Calculated properties

O₆SnSr₂Ti (space group P4/mmm, #123)
functional: DFT-PBE
remark: doubtful
electron effective mass m*: 0.68 mₑ